elementary step PH<sub>3</sub>* + * → PH<sub>2</sub>* + H* on Ni<sub>2</sub>Al<sub>3</sub>(10-11) with Al termination
functional: r2SCAN+rVV10//rev-vdW-DF2
remark: not checked against measurements
ΔE<sub>rxn</sub> (species adsorbed separately): -1.26 eV

amorphous In-Ga-Zn oxide (In:Ga:Zn = 1:3:6), Ga atom (bonded to 4 O; 3.45 Å from the defect) at an O vacancy holding one H (charge -1; as H on metal; the missing O was bonded to 2 Ga and 2 Zn; nearest metals Zn at 1.8 Å, Zn at 2.2 Å, Ga at 2.7 Å, Ga at 3.1 Å and Ga at 3.4 Å)
functional: DFT (r2SCAN)
remark: not checked against measurements; a learned potential made the glass; it may ionize in a larger cell; metals trap two of the electrons, and in HSE06 such forms are almost never as stable as charge +1; without the cell's charged background, about 0.2 eV higher per unit of positive charge; with the core hole its sign may differ
initial-state Ga 1s binding energy relative to the average for gallium in the defect-free film: -0.46 eV
initial-state ΔBE(Ga 1s) vs. the same atom without the defect: -0.08 eV

HF-mediated aqueous cleavage of the Si-O bond, deposited-SiO<sub>2</sub> cluster model Si(OH)<sub>3</sub>-OC(O)CH<sub>3</sub>, with 3 extra explicit water molecules and 1 M etchant, via an associative route
functional: LC-ωPBE-D3(BJ)/SMD//B3LYP-D4
remark: this method missed its lab check; in ωB97M-V/SMD it lies below a neighboring minimum, so is no barrier from that side
Gibbs free energy of TS3 (Si-O bond cleavage and H transfer) relative to the separated reactants at 25 °C: 7.4 kJ mol⁻¹

hydroxylated m-HfO<sub>2</sub>(-111) (2.3 terminal OH, 2.3 bridging OH and 2.3 H<sub>2</sub>O per nm²), reaction O-H* + AlMe2(OiPr) → O-AlMe(OiPr)* + CH4 (first ligand exchange), cell cross-section 1.31 nm² parallel to the surface
functional: HSE06-D3(BJ)//r2SCAN+rVV10
remark: not checked against measurements; other bonds change too
binding energy before reaction (negative if bound): -2.54 eV

4H-SiC (P63mc), Al on Si's site next to B on C's site, 4H polytype, charge +4, C3v symmetry
functional: HSE06 at r2SCAN's lattice
average B–C bond length over 4 bonds to the defect B: 1.759 Å

o-ZrO<sub>2</sub> (Pca2₁, polar), +1% biaxially strained (011) film, homogeneous polarization reversal along the T-phase path
functional: DFT (LDA)
remark: the same calculation in r2SCAN+rVV10 missed its lab check; real films switch at far lower fields
forward intrinsic coercive field (maximum-slope estimate from the switching path): 11.1 MV/cm
backward-switching intrinsic E<sub>c</sub>, from the steepest gradient of the energy–polarization path: 11.1 MV/cm

H-covered InN(0001), reaction GaH(g) → GaH* (adsorption of a growth species), H on three top atoms in four, 1.30 nm² cell
functional: r2SCAN+rVV10
remark: not checked against measurements
energy change on adsorption ΔE: -2.64 eV

otherwise clean Si0.5Ge0.5(001)-2×1, strained to the lattice of Si (−2.0%), reaction Ge2H5* → GeH2* + GeH3* (decomposition of an adsorbed fragment; the group's GeH3 moves to a surface Si atom that is three or more bonds from its site, and its Ge atom bonds to a surface Ge atom that is two bonds from its site) at the two atoms of one dimer (Si-Ge2H5 and Si-H), 2.36 nm² cell
functional: HSE06-D3(BJ)//r2SCAN+rVV10
remark: r2SCAN+rVV10 missed its lab check on barriers; a bare dimer is flat rather than buckled in some state; a state with two lone dangling bonds may have a lower, spin-polarized form; one random arrangement of the alloy; other bonds change too; the forward barrier counts from a state in which a bond has already changed; the surface rearranged as it relaxed
forward barrier from the beginning of the reaction path: 1.59 eV
E<sub>a</sub>,rev (from an intermediate): 0.59 eV

amorphous phase of In-Ga-Zn-O with 3:2:1 cation stoichiometry, Ga atom (neighbours O at 1.82, 1.93, 2.00 and 2.15 Å; H at 1.62 Å; nearest metal In at 2.92 Å; 1.62 Å from the defect) at an O vacancy holding one H (charge +1; as H on metal; the missing O was bonded to 2 In, 1 Ga and 1 Zn; nearest metals Ga at 1.8 Å, Zn at 2.1 Å, In at 2.2 Å, In at 2.5 Å and In at 3.4 Å)
functional: HSE06 on r2SCAN geometries
remark: such values missed their lab check; a learned potential made the glass
⁷¹Ga QCC (C_Q): -30.4 MHz
asymmetry η<sub>Q</sub> of the quadrupole coupling tensor: 0.17

amorphous phase of In-Ga-Zn-O with 1:2:1 cation stoichiometry, O atom (bonded to 2 In and 2 Zn; 2.66 Å from the defect) at an O vacancy with one H 3.9 Å away (charge -1; as H on metal; the missing O was bonded to 1 In and 2 Ga; the metals nearest to the vacant site are In at 1.4 Å, Ga at 1.7 Å, Zn at 2.2 Å, Ga at 2.8 Å and Zn at 3.6 Å)
functional: DFT (r2SCAN)
remark: not checked against measurements; a learned potential made the glass; metals trap two of the electrons, and in HSE06 such forms are almost never as stable as charge +1; without the cell's charged background, about 0.2 eV higher per unit of positive charge; with the core hole its sign may differ
initial-state O 1s binding energy relative to the average for oxygen in the defect-free film: 0.04 eV
initial-state ΔBE(O 1s) vs. the same atom without the defect: 0.14 eV

reactant complex of the gas-phase reaction Mo(N(CH3)2)4 + cyclo[NHSiH2NHSiH2] → Mo(cyclo[NSiH2NHSiH2])(N(CH3)2)3 + HN(CH3)2, singlet; second reactant: a molecular model of a silazane ring of two Si; surface modeled: silicon nitride
functional: ωB97X-V
molybdenum–nitrogen distance for the bond that the reaction cleaves: 2.16 Å
molybdenum-nitrogen bond order from Mayer analysis for the bond that the reaction breaks: 0.55
hydrogen–nitrogen distance for the bond that the reaction cleaves: 1.01 Å
hydrogen-nitrogen bond order from Mayer analysis for the bond that the reaction breaks: 0.90
Mo–N separation for the bond created by the reaction: 2.38 Å
Mayer bond order for the molybdenum–nitrogen bond established in the course of the reaction: 0.33

AlF<sub>3</sub>/α-AlF<sub>3</sub>(01-12) with one AlF<sub>3</sub> unit added, reaction Al(dmae)* + F* + Hdmae(g) → Al(dmae)2* + HF(g) (dmae = 2-dimethylaminoethoxide) at the added Al atom (originally bonded to 5 F), simulation cell with a 1.92 nm² cross-section parallel to the surface
functional: ωB97M-V//r2SCAN+rVV10
remark: not checked against measurements
ΔE<sub>rxn</sub> for the ligand-uptake step: -0.63 eV